Calculated properties

Q: What does ωB97M-V//ωB97X-D3(BJ) give for dissociative ionization of gas-phase CH$_{3}$CHF$_{2}$ by electron impact to give CH$_{3}$CF$_{2}$⁺ + H + 2e⁻ (parent molecule: 1,1-difluoroethane)?
A: The thermochemical threshold at 0 K is 11.89 eV.

Task: estimate the r2SCAN on rescaled RPBE geometries result for interstitial O in Ni [Fm-3m] (ferromagnetic, most stable site, O next to 6 Ni, O taken from H2O with release of H2) (remark: the same calculation in RPBE missed its lab check on heats of solution; this functional tends to overestimate metals' moments).
Answer: E$_{sol}$ (no ZPE) 3.14 eV and dissolution energy with RPBE zero-point correction 2.91 eV